Task: estimate the HISS result for a neutral Mg-on-Al antisite (site 2 of 3) in Mg5Al9 (R-3m) (56-atom cell).
Answer: DOS within ~0.4 eV of EF 0.353 states/eV per atom

Q: What does PBEsol give for the (11-20) MgCd2HgTe4 surface (R3m, rhombohedral) (6.9 Å film)?
A: The ionisation energy is 5.23 eV.

Q: What does HISS give for ordered Sn0.5Si0.5O2 (Cmmm, orthorhombic)?
A: The calculated max. energy gap near EF is 5.528 eV and the calculated energy gap between occupied and unoccupied states is 5.528 eV.

Task: estimate the HSE06 result for the (11-20) surface of Mo2Ru3Ni (P-6m2) (8.2 Å film).
Answer: DOS within ~0.2 eV of EF 0.517 states/eV per atom, DOS spin polarization near EF -0.71 % and largest local magnetic moment (spin contribution) 1.114 μ_B

Task: estimate the r2SCAN result for In2Ga2PSb3 (P3m1, trigonal).
Answer: mean atomic volume 29.6 Å³/atom

Q: What does HSE06 give for a (001) slab of CrSbS3 (chromium antimony trisulfide) (Pnma, orthorhombic) (12.5 Å film)?
A: The largest local magnetic moment (spin contribution) is 3.010 μ_B.

Task: estimate the r2SCAN result for Al replacing Ga (Al_Ga) in Mo2Ga2C (P63/mmc, hexagonal) (1 in 16).
Answer: lattice constant a 3.038 Å, c lattice constant 18.04 Å, doped-site bond distance d_avg, averaged over the 10 nearest neighbours 2.889 Å and relative change in volume per atom -0.063 %

Task: estimate the rVV10 result for Sb replacing W (Sb_W) in NbW2MoS8 (Imm2, orthorhombic) (1 in 4).
Answer: substitution energy 4.68 eV

Q: What does HISS give for a (100) film of IrNi4 (about 8 Å thick ({310} on the underlying cubic axes), with Cu for the outermost Ni) (remark: doubtful)?
A: The work function is 4.50 eV.

Q: What does HSE06 give for the (010) YScInN3 surface (Pmmn, orthorhombic) (4.7 Å film)?
A: The calculated band gap is 2.36 eV.

Task: estimate the PBEsol result for Cd replacing Cu (Cd_Cu) in RbCu4Se3 (P4/mmm, tetragonal) (1 in 16).
Answer: DOS within ~0.4 eV of EF 0.377 states/eV per atom

Q: What does PBEsol give for the (010) Ta11W surface (Cmmm, orthorhombic) (20.8 Å film)?
A: The surface energy is 2.63 J/m².

Task: estimate the PBEsol result for the (100) YMn2B2 surface (I4/mmm, tetragonal) (3.4 Å film).
Answer: DOS within ~0.2 eV of EF 0.974 states/eV per atom, DOS spin polarization near EF -52.29 % and largest local magnetic moment (spin contribution) 2.515 μ_B

Q: What does MACE-MPA-0 (machine-learned potential) give for the (100) surface of Zn5S4Te (I-4) (4.3 Å film)?
A: The surface energy is 0.57 J/m².

Task: estimate the r2SCAN+D3(BJ)-ATM result for a neutral vacancy on the Zn sublattice (V_Zn) (site 4 of 4) in MgCdZn4Te6 (P1, triclinic) (36-atom cell, from the pure elements) (remark: doubtful: it includes the strain energy of another functional's geometry).
Answer: E_form 2.88 eV

Q: What does BEEF-vdW give for CrAg3Se4 (P-43m, cubic)?
A: The DOS within ~0.4 eV of EF is 0.584 states/eV per atom, the DOS spin polarization near EF is 42.07 % and the largest local magnetic moment (spin contribution) is 1.850 μ_B.